Computed values

crystal & space group & case & functional & remark & result \\
\hline
CdPt$_2$Ca$_2$ & Immm & r2SCAN structure, axes a < b < c & r²SCAN+SOC & - & average Fermi velocity 7.17 ×10⁵ m/s \\
Yb substituting for Hf at the 180° domain wall on (010) in ferroelectric orthorhombic (Pca2_1) Hf$_{0.5}$Zr$_{0.5}$O$_2$ & - & with the tetragonal pattern reversed and the polar layers in register, which is locally Pbca, cations ordered in planes that alternate along c, charge -1, defect at (0, 0, 0) of the non-polar parent's cell, one defect per 53 Å² of wall, wall moving with oxygen crossing the cation plane & r²SCAN+rVV10 & not checked against measurements & E$_b$ of the pristine domain wall (same wall area) 0.743 eV \\
diamond cubic silicon & Fd$\bar{3}$m & C$_{\mathrm{i}}$–B$_{\mathrm{Si}}$ center, in its lowest form at each charge & HSE06 hybrid DFT & a charge isn't stable at this strain & charge transition level ε(+1/0) relative to the VBM at -2% biaxial strain in the (001) plane, most favorable defect orientation -0.220 eV; charge transition level ε(+1/0) relative to the VBM at +2% biaxial strain in the (001) plane, most favorable defect orientation -0.207 eV \\
Y-substituted wurtzite AlN (8.33% of all cation sites) with substitution limited to every second c-plane cation layer & - & stress-free, Al44Y4N48 cell, uniform polarization reversal through the layered hexagonal structure & DFT (PBEsol) & not checked against measurements & activation barrier for ferroelectric switching 210.0 meV per formula unit; energy of the switched state relative to the initial state, with the dopant sites unchanged 0.0 meV per formula unit \\
gaseous Al(C5Me5) & - & name: (pentamethylcyclopentadienyl)aluminium & ωB97M-V//ωB97X-D3(BJ) & - & lowest-energy spin multiplicity 1 \\
an isolated pair of neutral Sr and La atoms & - & lowest electronic state found, head-on collision, by centre-of-mass energy & scalar-relativistic PBE0 & not checked against measurements & minimum internuclear distance at a collision energy of 1000 eV 0.702 Å; minimum internuclear distance at a collision energy of 3000 eV 0.4995 Å \\
rutile TiO2 & P42/mnm & P on Ti's site & r²SCAN with HSE06 band edges & a further charge may be stable; this method missed its lab check & highest stable charge state 1 e; lowest charge state that is stable 0.00 e \\
HNEt2 adsorbed on bare CoSi2(111), ending in a Si-Co-Si trilayer & - & coverage 0.91 per nm², intact & r²SCAN+rVV10 & - & shortest adsorbate–surface N–Si distance 1.97 Å; largest Δr(C–N) upon adsorption 0.053 Å; largest Δr(C–H) upon adsorption -0.015 Å \\
Ge adatom on Ru(0001) & - & - & r²SCAN+rVV10 & - & shortest adatom–Ru bond length at the global-minimum site 2.44 Å; vertical distance above the outermost atom of the clean surface, at the minimum-energy site 1.82 Å; q$_{Bader}$ at the most stable adsorption site 0.16 e; absolute Hirshfeld spin moment of the adatom at its most stable site 0.00 μB; energy of the hcp hollow relative to the fcc hollow -0.222 eV \\
the gas-phase dissociation TiCpBr2⁻ → TiCpBr + Br⁻ & - & - & ωB97M-V//ωB97X-D3(BJ) & not checked against measurements & fragmentation energy at 0 K 2.12 eV \\
the reaction CH3CCH* → CH2CCH* + H* on Si-terminated NiSi2(111) & - & - & rev-vdW-DF2 & this method missed its lab check & E$_a$ from the adsorbed reactant 1.03 eV; TS energy vs. gas-phase reactant -0.76 eV \\
gas-phase reaction SiBr3N(CH3)2 → CH3NCH2 + SiHBr3 & - & - & r²SCAN+rVV10//PBE0-D3(BJ) & not checked against measurements & reaction enthalpy at 298 K 170.6 kJ mol⁻¹ \\